[HSE06] ZrTi4NbN6 [P3m1]: formation energy = -1.68 eV/atom
[MACE-MPA-0 (machine-learned potential)] Cd4SSe3 [R3m]: min. optical phonon freq. at Γ (imag. as negative) = 26.65 cm-1
[r2SCAN+rVV10] Cd₄MnSe₂Te₃ [#44] (remark: not the ground state): net magnetization = 0.50 μB/atom
[r2SCAN] In2GaAl3P6 [C222]: cell volume per atom = 22.1 Å³/atom
[PBEsol] InGaS2 [C2]: electron effective mass m* = 0.38 mₑ
[r2SCAN] Mo3Ni2 [C2/m]: formation energy = 0.01 eV/atom
[r2SCAN+rVV10] La₂Pd₃NiAl₂ intermetallic [#156] (remark: doubtful: it includes the strain energy of another functional's geometry): formation energy = -0.78 eV/atom
[HSE12s] Ga5N2As2Sb [R3m], +2% biaxial strain in the (0001) plane, other dimensions held: calculated band gap = 0.00 eV